Relaxed structures from a DFT study of Li on Al's site next to Li on Al's site in AlN (P63mc)

They can include metastable forms and reference structures, such as a clean host or a free molecule. Learned potentials proposed many of the starting structures, and made any amorphous part.

A periodic cell (Al148Li2N150, charge -1, net moment 1 μB), relaxed in r2SCAN:
300
Lattice="15.5355 0 0 -7.7677 13.4541 0 0 0 14.9367" pbc="T T T"
Al 2.964 1.754 0.026
Al 12.396 1.804 0.006
Al -0.107 1.859 0.024
Al -1.573 4.504 0.006
Al 4.682 4.456 0.002
Al 10.856 4.482 0.004
Al -3.085 7.154 0.004
Al 0.019 7.157 0.004
Al 3.113 7.168 0.004
Al 6.21 7.166 -0.001
Al 9.311 7.157 0.005
Al -1.495 9.887 0.001
Al 4.668 9.864 0
Al 7.771 9.889 0.01
Al -6.272 12.713 0.023
Li 6.405 1.87 0.084
Al -4.618 9.62 0.098
Li -2.799 12.497 0.206
N -0.027 1.808 1.922
N 3.091 1.777 1.898
N 9.32 1.795 1.904
N 12.419 1.803 1.908
N -1.565 4.495 1.906
N 1.552 4.474 1.899
N 4.649 4.486 1.907
N 7.766 4.492 1.903
N 10.868 4.495 1.905
N -3.109 7.187 1.902
N 0.005 7.163 1.905
N 3.108 7.172 1.905
N 6.215 7.178 1.902
N 9.323 7.191 1.901
N -4.658 9.879 1.903
N -1.538 9.854 1.91
N 1.566 9.855 1.903
N 4.668 9.866 1.901
N 7.772 9.875 1.904
N 0.016 12.539 1.91
N -6.215 12.568 1.897
N 3.12 12.558 1.902
N 6.221 12.563 1.898
N 6.193 1.783 2.033
N -3.094 12.544 2.083
Al 1.539 0.91 2.51
Al 4.678 0.879 2.515
Al 7.739 0.893 2.468
Al 10.859 0.899 2.488
Al 13.963 0.902 2.501
Al -0.009 3.6 2.5
Al 3.114 3.578 2.487
Al 6.207 3.558 2.476
Al 9.307 3.581 2.484
Al 12.417 3.593 2.495
Al -1.552 6.284 2.498
Al 1.561 6.27 2.49
Al 4.662 6.269 2.488
Al 7.764 6.271 2.49
Al 10.872 6.282 2.495
Al -3.073 8.978 2.513
Al 0.014 8.964 2.489
Al 3.113 8.965 2.49
Al 6.214 8.967 2.491
Al 9.306 8.973 2.513
Al -4.637 11.697 2.51
Al -1.543 11.666 2.511
Al 1.558 11.659 2.483
Al 4.663 11.661 2.487
Al 7.768 11.668 2.496
N 1.538 0.899 4.401
N 4.634 0.907 4.438
N 7.784 0.886 4.398
N 10.877 0.896 4.391
N 13.973 0.898 4.397
N -0.007 3.596 4.397
N 3.101 3.587 4.39
N 6.215 3.612 4.4
N 9.32 3.591 4.391
N 12.424 3.593 4.394
N -1.557 6.283 4.395
N 1.556 6.275 4.391
N 4.662 6.282 4.392
N 7.772 6.287 4.392
N 10.874 6.284 4.394
N -3.11 8.971 4.399
N 0.01 8.958 4.391
N 3.115 8.965 4.391
N 6.219 8.97 4.392
N 9.321 8.97 4.398
N -4.691 11.644 4.415
N -1.527 11.64 4.426
N 1.571 11.65 4.388
N 4.667 11.658 4.388
N 7.762 11.662 4.393
Al 6.217 1.797 4.931
Al -3.105 12.553 4.937
Al -0.013 1.8 4.982
Al 3.101 1.797 4.99
Al 9.316 1.791 4.973
Al 12.418 1.797 4.981
Al -1.561 4.489 4.985
Al 1.554 4.484 4.981
Al 4.663 4.483 4.976
Al 7.763 4.486 4.977
Al 10.867 4.485 4.98
Al -3.11 7.177 4.988
Al 0.005 7.171 4.981
Al 3.11 7.173 4.979
Al 6.214 7.174 4.98
Al 9.319 7.175 4.988
Al -4.664 9.866 4.995
Al -1.54 9.859 4.984
Al 1.561 9.864 4.975
Al 4.663 9.866 4.98
Al 7.766 9.869 4.987
Al -6.222 12.558 4.99
Al 0.018 12.557 4.974
Al 3.11 12.557 4.974
Al 6.209 12.559 4.983
N -0.013 1.8 6.879
N 3.093 1.8 6.886
N 6.219 1.798 6.855
N 9.325 1.798 6.876
N 12.423 1.799 6.88
N -1.56 4.489 6.883
N 1.549 4.486 6.879
N 4.657 4.485 6.88
N 7.768 4.49 6.881
N 10.872 4.49 6.88
N -3.11 7.175 6.887
N 0.002 7.169 6.88
N 3.108 7.174 6.88
N 6.215 7.177 6.881
N 9.32 7.179 6.888
N -1.55 9.845 6.878
N -4.662 9.859 6.889
N 1.559 9.861 6.875
N 4.664 9.866 6.881
N 7.769 9.866 6.886
N -3.107 12.548 6.865
N -6.225 12.561 6.886
N 0.017 12.557 6.872
N 3.114 12.557 6.875
N 6.212 12.559 6.881
Al 4.666 0.901 7.428
Al -4.661 11.663 7.448
Al -1.539 11.653 7.425
Al 1.543 0.905 7.461
Al 7.764 0.9 7.452
Al 10.869 0.897 7.466
Al 13.972 0.9 7.468
Al -0.005 3.594 7.468
Al 3.105 3.591 7.467
Al 6.214 3.579 7.459
Al 9.318 3.587 7.466
Al 12.421 3.591 7.47
Al -1.554 6.281 7.473
Al 1.556 6.276 7.471
Al 4.662 6.275 7.469
Al 7.766 6.276 7.474
Al 10.872 6.279 7.476
Al -3.105 8.969 7.475
Al 0.008 8.964 7.467
Al 3.11 8.967 7.469
Al 6.214 8.967 7.473
Al 9.322 8.97 7.481
Al 1.561 11.658 7.463
Al 4.659 11.66 7.471
Al 7.761 11.662 7.47
N 4.658 0.901 9.335
N -1.525 11.641 9.311
N 1.536 0.907 9.354
N 7.76 0.899 9.354
N 10.869 0.895 9.364
N 13.97 0.899 9.365
N -0.007 3.597 9.365
N 3.102 3.59 9.363
N 6.212 3.58 9.364
N 9.319 3.59 9.363
N 12.421 3.592 9.368
N -1.556 6.284 9.372
N 1.556 6.275 9.37
N 4.664 6.276 9.367
N 7.768 6.28 9.374
N 10.872 6.282 9.376
N -3.111 8.974 9.377
N 0.012 8.96 9.362
N 3.114 8.965 9.369
N 6.217 8.968 9.374
N 9.325 8.975 9.387
N -4.668 11.663 9.35
N 1.568 11.653 9.356
N 4.663 11.659 9.371
N 7.759 11.66 9.367
Al -0.016 1.803 9.949
Al 3.102 1.792 9.927
Al -1.538 9.867 9.944
Al -3.07 12.544 9.861
Al -6.224 12.571 9.926
Al 0.009 12.554 9.94
Al 6.209 1.785 9.966
Al 9.31 1.792 9.957
Al 12.414 1.797 9.958
Al -1.562 4.489 9.958
Al 1.553 4.482 9.961
Al 4.662 4.478 9.958
Al 7.762 4.477 9.96
Al 10.865 4.484 9.962
Al -3.109 7.18 9.962
Al 0.006 7.174 9.96
Al 3.111 7.171 9.961
Al 6.212 7.171 9.965
Al 9.318 7.175 9.966
Al -4.656 9.881 9.959
Al 1.56 9.866 9.959
Al 4.661 9.866 9.962
Al 7.764 9.87 9.962
Al 3.105 12.558 9.961
Al 6.208 12.562 9.96
N -3.033 12.511 11.715
N -0.032 1.812 11.841
N 3.089 1.78 11.829
N 9.311 1.799 11.843
N 4.65 4.476 11.847
N 7.762 4.479 11.848
N -1.536 9.843 11.832
N 0.024 12.548 11.816
N -6.224 12.582 11.823
N 6.176 1.761 11.886
N 12.412 1.802 11.854
N -1.568 4.494 11.855
N 1.552 4.473 11.862
N 10.865 4.493 11.861
N -3.113 7.188 11.863
N 0.007 7.165 11.858
N 3.111 7.169 11.858
N 6.213 7.174 11.864
N 9.322 7.191 11.868
N -4.653 9.916 11.896
N 1.564 9.859 11.856
N 4.668 9.866 11.861
N 7.772 9.876 11.866
N 3.116 12.559 11.857
N 6.218 12.564 11.863
Al 4.628 0.797 12.339
Al -4.602 11.757 12.317
Al 1.513 0.925 12.443
Al 13.96 0.909 12.447
Al -0.016 3.599 12.447
Al 3.115 3.567 12.439
Al 12.415 3.593 12.449
Al -1.553 6.285 12.442
Al 1.562 6.269 12.449
Al 10.872 6.283 12.45
Al -3.085 8.988 12.432
Al 9.328 8.989 12.437
Al 7.779 11.675 12.436
Al 7.763 0.873 12.491
Al 10.854 0.9 12.453
Al 6.203 3.569 12.493
Al 9.306 3.58 12.453
Al 4.661 6.261 12.458
Al 7.763 6.266 12.451
Al 0.013 8.964 12.452
Al 3.113 8.963 12.451
Al 6.217 8.967 12.453
Al -1.51 11.645 12.454
Al 1.556 11.661 12.458
Al 4.662 11.662 12.451
N 3.911 0.288 14.092
N -4.55 12.506 14.107
N 7.866 0.816 14.316
N 10.885 0.899 14.348
N 13.937 0.909 14.348
N 1.373 1.001 14.342
N 3.113 3.528 14.344
N -0.032 3.627 14.348
N 9.319 3.59 14.349
N 6.204 3.681 14.32
N -1.549 6.285 14.344
N 1.568 6.256 14.349
N 7.778 6.296 14.348
N -3.076 8.967 14.343
N 3.126 8.956 14.349
N 9.342 9 14.349
N -1.407 11.573 14.285
N 1.612 11.627 14.35
N 4.687 11.657 14.349
N 7.814 11.68 14.344
N 12.418 3.601 14.351
N 4.65 6.279 14.354
N 10.879 6.293 14.354
N 0.031 8.927 14.351
N 6.235 8.975 14.353
Al 9.293 1.769 14.929
Al 1.558 4.466 14.934
Al 7.738 4.468 14.931
Al 1.57 9.856 14.935
Al 0.024 12.545 14.922
Al 3.118 12.56 14.934
Al 6.217 12.572 14.934

A periodic cell (Al148Li2N150, charge -2, net moment 2 μB), relaxed in r2SCAN:
300
Lattice="15.5355 0 0 -7.7677 13.4541 0 0 0 14.9367" pbc="T T T"
Al 0 1.794 0.001
Al 3.106 1.795 0.001
Al 6.213 1.793 0.001
Al 9.32 1.794 -0.001
Al 12.428 1.794 0
Al 1.553 4.484 0.001
Al -0.001 7.175 -0.001
Al 3.105 7.175 0.001
Al 1.552 9.866 0.003
Al 4.66 9.865 -0.001
Al -3.109 12.557 -0.001
Al -0.002 12.557 0.003
Al 3.106 12.557 0.003
Al 6.213 12.558 0
N 0 1.795 1.901
N 3.106 1.795 1.901
N 6.214 1.792 1.9
N 9.32 1.79 1.897
N 12.428 1.792 1.9
N -1.552 4.483 1.897
N 1.554 4.484 1.901
N 4.659 4.484 1.896
N 7.765 4.48 1.893
N 10.876 4.477 1.888
N -3.101 7.177 1.888
N 0.002 7.176 1.899
N 3.105 7.177 1.9
N 6.208 7.176 1.893
N 9.317 7.174 1.87
N -4.657 9.871 1.888
N -1.551 9.868 1.898
N 1.553 9.867 1.903
N 4.656 9.868 1.897
N 7.762 9.872 1.888
N -6.215 12.56 1.897
N -3.106 12.559 1.899
N 0 12.557 1.903
N 3.105 12.557 1.902
N 6.212 12.559 1.9
Al 1.554 0.897 2.492
Al 4.662 0.898 2.493
Al 7.767 0.899 2.494
Al 10.873 0.898 2.492
Al 13.981 0.897 2.491
Al 0 3.589 2.492
Al 3.11 3.59 2.494
Al 6.216 3.59 2.493
Al 9.319 3.589 2.486
Al 12.426 3.588 2.487
Al -1.555 6.279 2.485
Al 1.555 6.279 2.493
Al 4.663 6.279 2.493
Al 7.766 6.278 2.479
Al 10.872 6.278 2.456
Al -3.109 8.969 2.479
Al -0.001 8.969 2.491
Al 3.109 8.969 2.494
Al 6.214 8.967 2.486
Al 9.318 8.968 2.456
Al -4.662 11.66 2.485
Al -1.555 11.66 2.491
Al 1.553 11.66 2.494
Al 4.66 11.659 2.492
Al 7.767 11.659 2.487
N 1.554 0.898 4.391
N 4.66 0.897 4.39
N 7.768 0.898 4.392
N 10.875 0.896 4.388
N 13.983 0.898 4.389
N 0.001 3.588 4.391
N 3.107 3.588 4.392
N 6.21 3.588 4.382
N 9.326 3.585 4.373
N 12.432 3.586 4.383
N -1.551 6.277 4.382
N 1.553 6.279 4.39
N 4.658 6.276 4.382
N 7.767 6.279 4.383
N 10.881 6.274 4.354
N -3.107 8.97 4.376
N -0.001 8.97 4.389
N 3.108 8.97 4.392
N 6.214 8.975 4.373
N 9.32 8.978 4.354
N -4.661 11.664 4.382
N -1.554 11.66 4.389
N 1.553 11.66 4.392
N 4.66 11.662 4.388
N 7.768 11.665 4.383
Al 9.322 7.176 4.922
Al 0 1.794 4.982
Al 3.109 1.796 4.984
Al 6.215 1.802 4.989
Al 9.322 1.802 4.989
Al 12.427 1.796 4.981
Al -1.556 4.486 4.982
Al 1.556 4.486 4.984
Al 4.668 4.489 4.988
Al 7.772 4.485 5.02
Al 10.87 4.485 4.974
Al -3.112 7.173 4.968
Al -0.001 7.174 4.981
Al 3.115 7.173 4.989
Al 6.216 7.18 5.02
Al -4.665 9.864 4.968
Al -1.558 9.864 4.98
Al 1.555 9.865 4.984
Al 4.668 9.863 4.989
Al 7.765 9.863 4.974
Al -6.215 12.555 4.982
Al -3.109 12.558 4.981
Al -0.001 12.56 4.984
Al 3.108 12.558 4.983
Al 6.215 12.556 4.981
N 9.533 7.298 6.798
N 0 1.795 6.881
N 3.104 1.794 6.883
N 6.203 1.778 6.883
N 9.336 1.772 6.883
N 12.433 1.789 6.878
N 7.781 4.377 6.858
N -1.553 4.483 6.882
N 1.552 4.483 6.883
N 4.659 4.484 6.884
N 10.881 4.468 6.861
N -3.089 7.18 6.857
N -0.002 7.176 6.878
N 3.087 7.175 6.883
N 6.127 7.242 6.858
N -4.648 9.88 6.857
N -1.554 9.867 6.878
N 1.551 9.867 6.882
N 4.649 9.891 6.883
N 7.756 9.881 6.861
N -6.216 12.559 6.882
N -3.108 12.556 6.878
N -0.001 12.555 6.882
N 3.106 12.557 6.88
N 6.212 12.564 6.878
Li 7.719 6.251 7.446
Al 1.553 0.897 7.474
Al 4.659 0.896 7.473
Al 7.77 0.903 7.468
Al 10.879 0.894 7.473
Al 13.982 0.897 7.473
Al -0.001 3.588 7.474
Al 3.115 3.593 7.473
Al 6.239 3.599 7.466
Al 9.311 3.591 7.47
Al 12.423 3.584 7.479
Al 10.92 6.241 7.529
Al -1.553 6.278 7.48
Al 1.551 6.279 7.473
Al 4.682 6.295 7.466
Al -3.115 8.965 7.471
Al -0.002 8.969 7.47
Al 3.113 8.969 7.468
Al 6.211 8.96 7.471
Al 9.311 9.028 7.529
Al -4.661 11.662 7.48
Al -1.556 11.659 7.47
Al 1.554 11.661 7.47
Al 4.66 11.666 7.473
Al 7.762 11.659 7.479
N 11.001 6.202 9.343
N 9.318 9.118 9.343
N 1.554 0.901 9.373
N 4.66 0.897 9.373
N 7.77 0.891 9.372
N 10.88 0.887 9.375
N 13.983 0.898 9.372
N 0.003 3.587 9.373
N 3.108 3.589 9.374
N 6.206 3.567 9.373
N 9.336 3.564 9.377
N 12.443 3.558 9.374
N -1.524 6.282 9.374
N 1.553 6.279 9.373
N 4.638 6.283 9.373
N -3.102 8.973 9.367
N 0.002 8.972 9.371
N 3.102 8.975 9.372
N 6.2 8.994 9.377
N -4.643 11.685 9.374
N -1.55 11.661 9.371
N 1.553 11.66 9.371
N 4.654 11.67 9.375
N 7.749 11.688 9.374
N 7.672 6.224 9.488
Li 9.386 7.214 9.901
Al -0.001 1.794 9.959
Al 3.109 1.795 9.958
Al 6.214 1.789 9.957
Al 9.328 1.789 9.959
Al 12.43 1.788 9.963
Al 7.778 4.45 9.961
Al -1.56 4.488 9.954
Al 1.555 4.486 9.958
Al 4.672 4.492 9.953
Al 10.881 4.498 9.956
Al -3.121 7.161 9.953
Al 0.004 7.178 9.962
Al 3.102 7.178 9.957
Al 6.188 7.202 9.961
Al -4.68 9.862 9.953
Al -1.561 9.863 9.957
Al 1.552 9.867 9.958
Al 4.66 9.875 9.959
Al 7.782 9.866 9.956
Al -6.215 12.551 9.954
Al -3.104 12.56 9.962
Al 0 12.556 9.958
Al 3.105 12.556 9.963
Al 6.21 12.563 9.963
N 0 1.794 11.862
N 3.107 1.794 11.861
N 6.211 1.786 11.861
N 9.322 1.783 11.863
N 12.429 1.787 11.866
N -1.552 4.483 11.859
N 1.553 4.485 11.861
N 4.658 4.484 11.86
N 7.765 4.46 11.871
N 10.879 4.469 11.866
N -3.1 7.177 11.864
N 0.002 7.177 11.864
N 3.098 7.178 11.861
N 6.191 7.186 11.871
N -4.657 9.873 11.864
N -1.553 9.867 11.86
N 1.55 9.868 11.861
N 4.651 9.873 11.863
N 7.756 9.879 11.866
N -6.215 12.56 11.859
N -3.105 12.559 11.864
N -0.001 12.554 11.861
N 3.103 12.555 11.864
N 6.209 12.562 11.866
N 9.303 7.165 11.98
Al 1.553 0.896 12.446
Al 4.66 0.895 12.449
Al 7.767 0.896 12.447
Al 10.874 0.896 12.45
Al -0.002 3.589 12.446
Al 3.108 3.589 12.445
Al 6.213 3.584 12.445
Al 9.324 3.587 12.444
Al 12.426 3.588 12.444
Al -1.56 6.28 12.442
Al 1.551 6.279 12.449
Al 4.656 6.28 12.445
Al 7.771 6.281 12.421
Al 10.849 6.284 12.413
Al 9.313 8.945 12.413
Al -3.116 8.965 12.439
Al -0.004 8.97 12.447
Al 3.105 8.97 12.447
Al 6.215 8.973 12.444
Al -4.663 11.655 12.442
Al -1.556 11.658 12.447
Al 1.551 11.659 12.45
Al 4.659 11.661 12.45
Al 7.766 11.659 12.444
Al 13.981 0.897 12.451
N 1.553 0.899 14.348
N 4.658 0.897 14.35
N 7.766 0.894 14.349
N 0.001 3.587 14.348
N 3.104 3.586 14.347
N 6.206 3.58 14.348
N 9.32 3.582 14.349
N 12.434 3.581 14.347
N -1.548 6.276 14.346
N 1.552 6.278 14.35
N 4.649 6.276 14.348
N 10.889 6.268 14.347
N -3.105 8.971 14.345
N 0 8.97 14.349
N 3.103 8.97 14.349
N 6.208 8.972 14.349
N 9.318 8.988 14.347
N -4.66 11.667 14.346
N -1.553 11.661 14.349
N 7.765 11.669 14.347
N 10.875 0.894 14.351
N 13.983 0.898 14.352
N 7.741 6.264 14.35
N 1.552 11.66 14.351
N 4.658 11.662 14.351
Al -1.555 4.484 14.933
Al 4.66 4.485 14.935
Al 7.762 4.484 14.93
Al 10.876 4.484 14.924
Al -3.11 7.172 14.922
Al 6.211 7.172 14.93
Al 9.314 7.172 14.874
Al -4.665 9.866 14.922
Al -1.557 9.865 14.934
Al 7.767 9.868 14.924
Al -6.215 12.557 14.933

A periodic cell (Al148Li2N150, charge -3, net moment 1 μB), relaxed in r2SCAN:
300
Lattice="15.5355 0 0 -7.7677 13.4541 0 0 0 14.9367" pbc="T T T"
Al -0.001 1.795 0.001
Al 3.106 1.794 0.001
Al 6.212 1.794 0.001
Al 9.319 1.797 -0.001
Al 12.427 1.796 -0.001
Al 1.552 4.485 0.001
Al 3.106 7.175 0.001
Al 1.552 9.866 0.003
Al 4.662 9.865 -0.001
Al -0.002 12.558 0.003
Al 3.106 12.558 0.003
Al 6.214 12.557 -0.001
N 0 1.795 1.901
N 3.106 1.795 1.9
N 6.213 1.793 1.899
N 9.32 1.791 1.896
N 12.428 1.793 1.898
N -1.553 4.484 1.894
N 1.553 4.485 1.9
N 4.658 4.484 1.895
N 7.765 4.482 1.888
N 10.876 4.479 1.883
N -3.103 7.178 1.883
N 0.001 7.176 1.898
N 3.105 7.177 1.899
N 6.21 7.176 1.888
N 9.318 7.175 1.855
N -4.657 9.871 1.883
N -1.552 9.868 1.896
N 1.553 9.867 1.903
N 4.656 9.868 1.896
N 7.762 9.872 1.883
N -6.215 12.56 1.894
N -3.107 12.559 1.898
N 0 12.558 1.903
N 3.106 12.557 1.902
N 6.212 12.559 1.898
Al 1.553 0.895 2.493
Al 4.662 0.898 2.494
Al 7.768 0.902 2.496
Al 10.872 0.9 2.493
Al 13.98 0.897 2.492
Al -0.003 3.59 2.493
Al 3.11 3.591 2.495
Al 6.218 3.594 2.495
Al 9.318 3.594 2.488
Al 12.423 3.592 2.488
Al -1.56 6.281 2.487
Al 1.555 6.28 2.494
Al 4.668 6.281 2.495
Al 7.774 6.283 2.49
Al 10.866 6.282 2.466
Al -3.113 8.967 2.483
Al -0.002 8.969 2.492
Al 3.11 8.968 2.496
Al 6.217 8.965 2.488
Al 9.319 8.961 2.466
Al -4.663 11.655 2.487
Al -1.556 11.66 2.492
Al 1.553 11.661 2.495
Al 4.661 11.658 2.493
Al 7.768 11.655 2.488
N 10.884 6.274 4.349
N 9.321 8.981 4.349
N 1.553 0.898 4.391
N 4.66 0.898 4.389
N 7.768 0.899 4.393
N 10.875 0.897 4.389
N 13.982 0.898 4.389
N 0 3.588 4.391
N 3.105 3.588 4.392
N 6.209 3.589 4.381
N 9.325 3.587 4.372
N 12.432 3.587 4.382
N -1.55 6.278 4.38
N 1.554 6.279 4.389
N 4.658 6.275 4.381
N 7.773 6.283 4.379
N -3.106 8.971 4.376
N 0 8.97 4.389
N 3.108 8.97 4.393
N 6.215 8.974 4.372
N -4.66 11.665 4.38
N -1.553 11.662 4.389
N 1.553 11.661 4.393
N 4.66 11.662 4.388
N 7.768 11.666 4.382
Al -0.001 1.794 4.983
Al 3.108 1.795 4.985
Al 6.215 1.807 4.992
Al 9.321 1.81 4.992
Al 12.426 1.8 4.984
Al -1.559 4.489 4.984
Al 1.555 4.487 4.985
Al 4.67 4.491 4.989
Al 7.773 4.499 5.03
Al 10.867 4.496 4.979
Al -3.12 7.172 4.983
Al -0.003 7.174 4.984
Al 3.118 7.172 4.992
Al 6.228 7.174 5.03
Al 9.333 7.183 5.017
Al -4.671 9.859 4.983
Al -1.561 9.863 4.983
Al 1.556 9.864 4.986
Al 4.673 9.86 4.992
Al 7.773 9.856 4.979
Al -6.214 12.551 4.984
Al -3.111 12.557 4.984
Al -0.002 12.562 4.986
Al 3.11 12.56 4.985
Al 6.217 12.554 4.984
N 9.46 7.257 6.827
N 0 1.795 6.882
N 3.102 1.794 6.884
N 6.199 1.775 6.884
N 9.337 1.774 6.884
N 12.434 1.793 6.879
N 7.769 4.366 6.861
N -1.55 4.483 6.882
N 1.55 4.482 6.884
N 4.652 4.481 6.884
N 10.881 4.474 6.861
N -3.067 7.18 6.862
N 0.004 7.175 6.879
N 3.082 7.173 6.884
N 6.111 7.238 6.861
N -4.637 9.9 6.862
N -1.547 9.871 6.878
N 1.553 9.868 6.883
N 4.65 9.891 6.884
N 7.76 9.879 6.861
N -6.215 12.562 6.882
N -3.106 12.562 6.879
N 0.001 12.557 6.883
N 3.108 12.559 6.881
N 6.215 12.564 6.879
Li 7.833 6.317 7.415
Al 1.552 0.894 7.474
Al 4.659 0.895 7.473
Al 7.769 0.909 7.467
Al 10.879 0.899 7.472
Al 13.981 0.898 7.473
Al -0.004 3.589 7.474
Al 3.113 3.592 7.474
Al 6.238 3.6 7.466
Al 9.308 3.606 7.466
Al 12.415 3.598 7.476
Al -1.558 6.283 7.479
Al 1.55 6.279 7.474
Al 4.682 6.294 7.466
Al 10.861 6.298 7.497
Al 9.33 8.949 7.497
Al -3.121 8.963 7.462
Al -0.002 8.968 7.469
Al 3.117 8.966 7.467
Al 6.223 8.95 7.466
Al 7.769 11.645 7.476
Al -4.659 11.656 7.479
Al -1.557 11.661 7.469
Al 1.555 11.662 7.469
Al 4.663 11.664 7.472
N 11.005 6.205 9.329
N 9.322 9.12 9.329
N 1.552 0.901 9.374
N 4.658 0.896 9.375
N 7.769 0.891 9.373
N 10.879 0.888 9.375
N 13.982 0.898 9.373
N 0.002 3.586 9.374
N 3.104 3.587 9.376
N 6.198 3.559 9.375
N 9.332 3.564 9.376
N 12.443 3.558 9.374
N -1.519 6.281 9.376
N 1.55 6.278 9.375
N 4.626 6.28 9.375
N -3.098 8.976 9.364
N 0.004 8.973 9.372
N 3.102 8.975 9.373
N 6.198 8.992 9.376
N -4.642 11.69 9.376
N -1.549 11.663 9.372
N 1.553 11.661 9.372
N 4.654 11.67 9.375
N 7.749 11.689 9.374
N 7.659 6.217 9.518
Al 10.878 4.509 9.941
Al -3.126 7.161 9.939
Li 9.368 7.203 9.862
Al -4.684 9.859 9.939
Al 7.789 9.858 9.941
Al -0.002 1.794 9.958
Al 3.107 1.794 9.958
Al 6.211 1.788 9.956
Al 9.327 1.794 9.955
Al 12.429 1.791 9.96
Al -1.564 4.49 9.951
Al 1.553 4.486 9.958
Al 4.671 4.492 9.951
Al 7.769 4.451 9.953
Al 0.002 7.178 9.961
Al 3.1 7.177 9.956
Al 6.185 7.196 9.953
Al -1.562 9.862 9.953
Al 1.553 9.868 9.957
Al 4.663 9.873 9.955
Al -6.216 12.547 9.951
Al -3.105 12.56 9.961
Al 0 12.557 9.957
Al 3.106 12.557 9.961
Al 6.211 12.561 9.96
N -0.001 1.794 11.862
N 3.105 1.793 11.862
N 6.21 1.784 11.862
N 9.321 1.783 11.862
N 12.429 1.787 11.865
N -1.552 4.483 11.858
N 1.551 4.485 11.862
N 4.656 4.483 11.861
N 7.763 4.455 11.871
N 10.878 4.469 11.859
N -3.099 7.178 11.857
N 0.002 7.179 11.865
N 3.095 7.179 11.862
N 6.185 7.187 11.871
N -4.655 9.874 11.857
N -1.551 9.869 11.859
N 1.55 9.869 11.861
N 4.65 9.874 11.862
N 7.755 9.879 11.859
N -6.216 12.561 11.858
N -3.104 12.559 11.865
N 0 12.555 11.861
N 3.103 12.556 11.864
N 6.208 12.563 11.865
N 9.302 7.166 11.978
Al 1.552 0.894 12.445
Al 4.659 0.895 12.448
Al 7.767 0.897 12.446
Al 10.873 0.897 12.448
Al 13.98 0.897 12.449
Al -0.004 3.59 12.445
Al 3.107 3.589 12.444
Al 6.213 3.584 12.443
Al 9.324 3.59 12.438
Al 12.423 3.59 12.438
Al -1.563 6.282 12.437
Al 1.55 6.28 12.448
Al 4.656 6.281 12.443
Al 7.77 6.281 12.407
Al 10.847 6.287 12.401
Al 9.313 8.943 12.401
Al -3.118 8.964 12.431
Al -0.004 8.97 12.446
Al 3.106 8.97 12.446
Al 6.216 8.973 12.438
Al -4.663 11.652 12.437
Al -1.556 11.658 12.446
Al 1.551 11.66 12.449
Al 4.659 11.661 12.448
Al 7.766 11.655 12.438
N 1.552 0.899 14.347
N 4.658 0.897 14.35
N 7.766 0.894 14.348
N 10.874 0.895 14.35
N 0 3.587 14.347
N 3.103 3.586 14.347
N 6.205 3.579 14.347
N 9.32 3.582 14.344
N 12.433 3.582 14.343
N -1.548 6.277 14.343
N 1.551 6.278 14.35
N 4.648 6.276 14.347
N 7.739 6.263 14.341
N 10.891 6.267 14.338
N -3.105 8.972 14.339
N 0 8.971 14.349
N 3.103 8.971 14.348
N 6.207 8.973 14.344
N 9.318 8.99 14.338
N -4.66 11.668 14.343
N -1.553 11.661 14.349
N 4.657 11.662 14.35
N 7.764 11.669 14.343
N 13.982 0.898 14.351
N 1.552 11.66 14.351
Al -1.557 4.486 14.931
Al 4.66 4.485 14.935
Al 7.763 4.488 14.926
Al 10.874 4.488 14.921
Al -3.113 7.172 14.919
Al -0.003 7.175 14.935
Al 6.213 7.171 14.926
Al 9.313 7.172 14.864
Al -4.667 9.864 14.919
Al -1.559 9.864 14.933
Al 7.769 9.866 14.921
Al -6.216 12.555 14.931
Al -3.11 12.556 14.935
